According to r²SCAN+rVV10, the polar o-phase of ZrO$_{2}$ (Pca2₁) ((011) film, ε$_{xx}$ = ε$_{yy}$ = -1%) has a mean Bader charge of Zr of 2.69 e and a mean Bader charge of O of -1.35 e.